First-principles data

a regular C-C bond with added 2 F near the interface of SiO2 on the polar faces of 4H-SiC (model 4), 1.1 Å into the 4H-SiC from interface 1, the Si face, (0001), of 4H-SiC against SiO2 by DFT-HSE06 (remark: one site in one model; a metastable level; the passivant doesn't stay bonded at the defect; the defect moves or rebonds away from this site; this method missed its lab check) => transition level above valence band of 4H-SiC (0/-1) 1.97 eV, transition level above valence band of 4H-SiC (-1/-2) 1.65 eV
dangling bond of Si3≡C• type near the Al2O3/4H-SiC(0001) interface, 1.1 Å from the Al2O3/4H-SiC(000-1) C-face interface (interface 2), on the 4H-SiC side by TASK (remark: one site in one model; the same calculation in HSE06 failed its lab check) => transition level above valence band of 4H-SiC (0/-1) 0.77 eV